Calculated properties

rhombohedral InGaZnO4 (R3m) with Ti substituting for 25% of the Zn (3.1×10²¹ dopants per cm³) (crystal with Ga and Zn in separate layers, periodic array of neutral dopants, at the undoped r2SCAN lattice, site symmetry m, no spin-orbit coupling) was studied in TASK on r2SCAN geometries (remark: not checked against measurements; another form is close in energy, and other methods may prefer it; dopant states pin the Fermi level, so the carrier count is an estimate), where its shift of the conduction band edge on doping (aligned at the host's cores) equals -0.061 eV, its spectral weight kept by the conduction band edge equals 97 %, its share of the conduction band edge on Ti equals 1.1 % and its spin splitting of the conduction band edge (minority minus majority) equals 0.081 eV.
Si-doped 2H-WS2 (P63/mmc) with 2.08% of S sites substituted (7.7×10²⁰ cm⁻³) (bulk layered crystal, periodic array of neutral dopants, at the undoped r2SCAN+rVV10 lattice, no spin-orbit coupling) was studied in LAK on r2SCAN+rVV10 geometries (remark: not checked against measurements), where its shift of the conduction band edge on doping (aligned at the host's cores) equals 0.020 eV, its spectral weight kept by the conduction band edge equals 96 % and its share of the conduction band edge on Si equals 0.2 %.
Al-site-doped AlP (F-43m) with 3.8×10²⁰ Cd atoms per cm³ (1.56% of that sublattice) (periodic array of neutral dopants, at the undoped r2SCAN lattice, no spin-orbit coupling) was studied in LAK on r2SCAN geometries (remark: not checked against measurements; its carriers are neither clearly free nor bound), where its shift of the conduction band edge on doping (aligned at the host's cores) equals 0.026 eV, its spectral weight kept by the conduction band edge equals 99 %, its share of the conduction band edge on Cd equals 0.7 % and its spin splitting of the conduction band edge (minority minus majority) equals 0.001 eV.
HfS2:As (space group P-3m1) with As substituting 2.08% of S, [As_S] = 6.2×10²⁰ cm⁻³ (bulk layered crystal, periodic array of neutral dopants, at the undoped r2SCAN+rVV10 lattice, no spin-orbit coupling) was studied in r2SCAN on r2SCAN+rVV10 geometries (remark: not checked against measurements), where its shift of the conduction band edge on doping (aligned at the host's cores) equals 0.018 eV, its spectral weight kept by the conduction band edge equals 99 %, its share of the conduction band edge on As equals 0.2 % and its spin splitting of the conduction band edge (minority minus majority) equals 0.009 eV.
Within HSE06 on r2SCAN+rVV10 geometries, HfS2 (P-3m1) with P on 5.56% of the S sites (1.7×10²¹ cm⁻³) (bulk layered crystal, periodic array of neutral dopants, at the undoped r2SCAN+rVV10 lattice, no spin-orbit coupling) (remark: not checked against measurements) is found to have a shift of the conduction band edge on doping (aligned at the host's cores) of 0.041 eV, a spectral weight kept by the conduction band edge of 97 %, a share of the conduction band edge on P of 2.1 % and a spin splitting of the conduction band edge (minority minus majority) of 0.049 eV.